Within r2SCAN meta-GGA, the Cu-Au-Bi compound CuAu5Bi (P4/mmm, No. 123) is found to have a nearest neighbours (Au–Au) of 2.81 Å, a nearest neighbours (Cu–Au) of 2.81 Å and a nearest neighbours (Au–Bi) of 3.04 Å. Within r2SCAN meta-GGA, ZnCm2(SO4)2(TeO3)2 (P-1, No. 2) is found to have a nearest neighbours (S–O) of 1.47 Å, a nearest neighbours (Te–O) of 1.88 Å, a nearest neighbours (Zn–O) of 2.03 Å and a nearest neighbours (Cm–O) of 2.35 Å. C12H38CuN16O12 (P-1, No. 2) was studied in r2SCAN+rVV10, where its nearest neighbours (O–H) equals 0.98 Å, its nearest neighbours (N–H) equals 1.01 Å, its nearest neighbours (C–H) equals 1.09 Å, its nearest neighbours (C–N) equals 1.30 Å, its nearest neighbours (O–N) equals 1.37 Å and its nearest neighbours (Cu–N) equals 1.93 Å. Within r2SCAN meta-GGA, the La-Al compound La5Al2 (Ibam, No. 72) is found to have a nearest neighbours (La–Al) of 3.22 Å. Within r2SCAN+rVV10, C10H18N4O3 (Cmcm, No. 63) is found to have a nearest neighbours (H–O) of 0.98 Å, a nearest neighbours (C–H) of 1.09 Å, a nearest neighbours (C–N) of 1.32 Å and a nearest neighbours (C–C) of 1.41 Å. the Au-Ga compound AuGa (I4/mcm, No. 140) was studied in r2SCAN meta-GGA, where its nearest neighbours (Au–Ga) equals 2.54 Å. the Mg-Rh-Pt-Sn compound MgRhPtSn (I-4m2, No. 119) was studied in r2SCAN meta-GGA, where its nearest neighbours (Mg–Pt) equals 2.78 Å, its nearest neighbours (Mg–Rh) equals 2.78 Å and its nearest neighbours (Rh–Sn) equals 2.78 Å. the Ca-Eu-Au-In compound CaEuAu2In4 (Amm2, No. 38) was studied in r2SCAN meta-GGA, where its nearest neighbours (Au–In) equals 2.84 Å, its nearest neighbours (Ca–Au) equals 3.15 Å and its nearest neighbours (Eu–Au) equals 3.16 Å. Y3In3UTe8 (yttrium indium uranium telluride) (R-3m, No. 166) was studied in r2SCAN+rVV10, where its nearest neighbours (Y–Te) equals 3.08 Å, its nearest neighbours (U–Te) equals 3.09 Å and its nearest neighbours (In–Te) equals 3.35 Å. Within r2SCAN+U+rVV10, KVCl5 (potassium vanadium chloride) (Imm2, No. 44) is found to have a nearest neighbours (V–Cl) of 2.18 Å and a nearest neighbours (K–Cl) of 3.12 Å. Within r2SCAN meta-GGA, the Sr-Ag-In compound Sr3AgIn3 (C2/m, No. 12) is found to have a nearest neighbours (Ag–In) of 2.87 Å, a nearest neighbours (In–In) of 3.09 Å, a nearest neighbours (Sr–Ag) of 3.32 Å and a nearest neighbours (Sr–In) of 3.47 Å. Within r2SCAN meta-GGA, the Ca-Ag-Sn compound Ca3Ag4Sn7 (C2/m, No. 12) is found to have a nearest neighbours (Ag–Sn) of 2.69 Å, a nearest neighbours (Sn–Sn) of 2.87 Å, a nearest neighbours (Ca–Sn) of 3.31 Å and a nearest neighbours (Ca–Ag) of 3.34 Å. TlPb2PuBr8 (P2/m) was studied in r2SCAN+U, where its nearest neighbours (Pu–Br) equals 2.88 Å, its nearest neighbours (Pb–Br) equals 2.95 Å and its nearest neighbours (Tl–Br) equals 3.25 Å. Fe5Ni4Cu (P-1) was studied in r2SCAN meta-GGA, where its nearest neighbours (Fe–Ni) equals 2.45 Å, its nearest neighbours (Fe–Fe) equals 2.49 Å and its nearest neighbours (Ni–Cu) equals 2.49 Å. Cm(OH)3 (P63/m, No. 176) was studied in r2SCAN meta-GGA, where its nearest neighbours (O–H) equals 0.96 Å and its nearest neighbours (Cm–O) equals 2.50 Å. Within r2SCAN meta-GGA, Ce3Ta2N6 (I4/mmm) is found to have a nearest neighbours (Ta–N) of 1.95 Å and a nearest neighbours (Ce–N) of 2.36 Å. Within r2SCAN meta-GGA, Cm(CO3)F (P-62m, No. 189) is found to have a nearest neighbours (C–O) of 1.28 Å and a nearest neighbours (Cm–F) of 2.31 Å. YCr4C4 (yttrium chromium carbide) (I4/m, No. 87) was studied in r2SCAN meta-GGA, where its nearest neighbours (Cr–C) equals 1.90 Å and its nearest neighbours (Y–C) equals 2.62 Å. La2YTe3 (lanthanum yttrium telluride) (Immm, No. 71) was studied in r2SCAN+rVV10, where its nearest neighbours (Y–Te) equals 3.08 Å and its nearest neighbours (La–Te) equals 3.19 Å. Within r2SCAN meta-GGA, the La-Fe-Ni-In compound La6FeNiIn2 (I4mm, No. 107) is found to have a nearest neighbours (La–Fe) of 2.33 Å, a nearest neighbours (La–Ni) of 2.69 Å and a nearest neighbours (La–In) of 3.75 Å. Ca5AuSi2 (calcium gold silicide) (I4/mcm, No. 140) was studied in r2SCAN meta-GGA, where its nearest neighbours (Si–Si) equals 2.41 Å, its nearest neighbours (Ca–Si) equals 3.07 Å and its nearest neighbours (Ca–Au) equals 3.25 Å. Within r2SCAN meta-GGA, the Hf-Fe compound Hf3Fe (Immm, No. 71) is found to have a nearest neighbours (Hf–Fe) of 2.62 Å. Within r2SCAN+rVV10, C14H12CdN6O6 (P21/c) is found to have a nearest neighbours (Cd–O) of 2.28 Å. Within r2SCAN+rVV10, KNaAgCl3 (potassium sodium silver chloride) (P21/m, No. 11) is found to have a nearest neighbours (Ag–Cl) of 2.54 Å, a nearest neighbours (Na–Cl) of 2.69 Å and a nearest neighbours (K–Cl) of 3.05 Å. Hg3Ga4I4 (mercury gallium iodide) (C2/m, No. 12) was studied in r2SCAN+rVV10, where its nearest neighbours (Hg–Ga) equals 2.84 Å, its nearest neighbours (Hg–Hg) equals 3.00 Å and its nearest neighbours (Ga–I) equals 3.07 Å. the Sr-Sc-Pt-Ga compound SrScPt2Ga2 (P-3m1, No. 164) was studied in r2SCAN meta-GGA, where its nearest neighbours (Pt–Ga) equals 2.54 Å, its nearest neighbours (Sc–Pt) equals 2.89 Å and its nearest neighbours (Sr–Ga) equals 3.40 Å. the Au-In-Sn compound AuInSn (P42/mmc, No. 131) was studied in r2SCAN meta-GGA, where its nearest neighbours (Au–In) equals 2.88 Å and its nearest neighbours (Au–Sn) equals 2.88 Å. La10Ge4N3 (I4/mmm, No. 139) was studied in r2SCAN meta-GGA, where its nearest neighbours (La–N) equals 2.49 Å and its nearest neighbours (La–Ge) equals 3.11 Å. the Ca-Pt-Sn compound Ca8Pt2Sn (C2/m, No. 12) was studied in r2SCAN meta-GGA, where its nearest neighbours (Ca–Pt) equals 2.95 Å and its nearest neighbours (Ca–Sn) equals 3.29 Å. Within r2SCAN+rVV10, CaSnSe2 (P4/mmm) is found to have a nearest neighbours (Ca–Se) of 2.98 Å and a nearest neighbours (Sn–Se) of 2.98 Å. Within r2SCAN+rVV10, AlSiAsSe (P3m1, No. 156) is found to have a nearest neighbours (Si–As) of 2.40 Å and a nearest neighbours (Al–Se) of 2.43 Å. NiGeTaO6 (P42nm) was studied in r2SCAN+U, where its nearest neighbours (Ge–O) equals 1.88 Å, its nearest neighbours (Ni–O) equals 1.93 Å and its nearest neighbours (Ta–O) equals 1.94 Å.